Computed values

ωB97X-D3(BJ) gives gaseous ScCl3(thf)⁻ (doublet, anion of: trichloro(tetrahydrofuran)scandium) a maximum bond angle θ(Cl-Sc-O) of 134 °.